Calculated properties

With r2SCAN+rVV10, we obtain for ordered Y₃SiTe₁.₅S₀.₅ (C2/m, no. 12) an interband imaginary permittivity ε″ at 3 eV of 7.3 and an interband imaginary permittivity ε″ at 5 eV of 8.9. With r2SCAN, we obtain for In₅AgZr₄ (P4/mmm, no. 123) an interband imaginary permittivity ε″ at 3 eV of 20 and an interband imaginary permittivity ε″ at 5 eV of 8.9. With r2SCAN, we obtain for AuCu₄Pd (P2₁/m, no. 11) an interband imaginary permittivity ε″ at 3 eV of 7.8 and an interband imaginary permittivity ε″ at 5 eV of 5.2. Calculations on Rh₂Ni₃ (I4/mmm, no. 139) with r2SCAN yield an interband imaginary permittivity ε″ at 0.5 eV of 80, an interband imaginary permittivity ε″ at 0.75 eV of 63, an interband imaginary permittivity ε″ at 1 eV of 51, an interband imaginary permittivity ε″ at 1.25 eV of 47, an interband imaginary permittivity ε″ at 1.5 eV of 38 and an interband imaginary permittivity ε″ at 2 eV of 26. With r2SCAN, we obtain for YAu3Ga3 (P21/m) an interband imaginary permittivity ε″ at 0.5 eV of 85, an interband imaginary permittivity ε″ at 0.75 eV of 55, an interband imaginary permittivity ε″ at 1 eV of 47, an interband imaginary permittivity ε″ at 1.25 eV of 34, an interband imaginary permittivity ε″ at 1.5 eV of 25 and an interband imaginary permittivity ε″ at 2 eV of 23. Calculations on Sc5FeCu4 (P4/mmm) with r2SCAN yield an interband imaginary permittivity ε″ at 0.5 eV of 78, an interband imaginary permittivity ε″ at 0.75 eV of 34, an interband imaginary permittivity ε″ at 1 eV of 15, an interband imaginary permittivity ε″ at 1.25 eV of 12, an interband imaginary permittivity ε″ at 1.5 eV of 8.4 and an interband imaginary permittivity ε″ at 2 eV of 7.7. Calculations on GaInIrCa (Cmc2₁, no. 36) with r2SCAN yield an interband imaginary permittivity ε″ at 3 eV of 10 and an interband imaginary permittivity ε″ at 5 eV of 6.0. With r2SCAN, we obtain for Sn₂In₃RhCa₃ (P6̄2m, no. 189) an interband imaginary permittivity ε″ at 0.5 eV of 21, an interband imaginary permittivity ε″ at 0.75 eV of 13, an interband imaginary permittivity ε″ at 1 eV of 24, an interband imaginary permittivity ε″ at 1.25 eV of 28, an interband imaginary permittivity ε″ at 1.5 eV of 24 and an interband imaginary permittivity ε″ at 2 eV of 20. Calculations on In₄MgSr₅ (P4/mmm, no. 123) with r2SCAN yield an interband imaginary permittivity ε″ at 0.5 eV of 44, an interband imaginary permittivity ε″ at 0.75 eV of 33, an interband imaginary permittivity ε″ at 1 eV of 16, an interband imaginary permittivity ε″ at 1.25 eV of 17, an interband imaginary permittivity ε″ at 1.5 eV of 15 and an interband imaginary permittivity ε″ at 2 eV of 11. With r2SCAN, we obtain for In₂Zn₂Ca₂Sr (R3̄m, no. 166) an interband imaginary permittivity ε″ at 3 eV of 10 and an interband imaginary permittivity ε″ at 5 eV of 3.4. With r2SCAN, we obtain for CaLa2CoSn (P4/mmm) an interband imaginary permittivity ε″ at 3 eV of 15 and an interband imaginary permittivity ε″ at 5 eV of 7.2. Calculations on GaInZrMg (Pmmm, no. 47) with r2SCAN yield an interband imaginary permittivity ε″ at 0.5 eV of 17, an interband imaginary permittivity ε″ at 0.75 eV of 18, an interband imaginary permittivity ε″ at 1 eV of 17, an interband imaginary permittivity ε″ at 1.25 eV of 15, an interband imaginary permittivity ε″ at 1.5 eV of 17 and an interband imaginary permittivity ε″ at 2 eV of 24.